The DFT code (rVV10) predicts that CHA zeolite SiO2 with 0 bridging S atoms has a bulk modulus under hydrostatic strain of 55.1 GPa, a DC dielectric constant of 2.91 and a binding energy of H2O of 29.7 kJ mol⁻¹.
PBE-D4 predicts that TON-framework SiO2 containing 2 –CF2– bridges has a bulk modulus under hydrostatic strain of 28.9 GPa, an optical index n of 1.462 and a DC dielectric constant of 3.69.
PBE-D3 gives the GaIn[Ir(CN)6]2 framework at an applied strain of −0.8% a bulk modulus under hydrostatic strain of 35.1 GPa, a binding energy of H2O of 33.3 kJ mol⁻¹ and a maximum inscribed sphere diameter of 3.81 Å.
PBE-D4 predicts that cancrinite-type SiGeO4 containing 11 CF2 bridges has a bulk modulus under hydrostatic strain of 35.2 GPa, a DC dielectric constant of 3.93 and a density ρ of 2.53 g/cm^3.
The DFT code (rVV10) gives ZIF(Zn) with F at ligand site 2 and Cl at sites 4 and 5 a bulk modulus under hydrostatic strain of 7.06 GPa, a DC dielectric constant of 2.36 and a maximum inscribed sphere diameter of 8.20 Å.
PBE-D3 gives ATO-type SiGeO4 with 1 NH bridges a bulk modulus under hydrostatic strain of 19.3 GPa, an optical index n of 1.539 and a DC dielectric constant of 4.44.
PBE-D4 predicts that Zn ZIF with CH3 at position 2 and N at 4 and 5 has a bulk modulus under hydrostatic strain of 10.3 GPa, a DC dielectric constant of 2.40 and a density ρ of 0.935 g/cm^3.
PBE-D4 gives the ZIF built from Be nodes and 2-CN linkers containing H in positions 4 and 5 a bulk modulus under hydrostatic strain of 12.4 GPa, a DC dielectric constant of 2.55 and a maximum inscribed sphere diameter of 8.03 Å.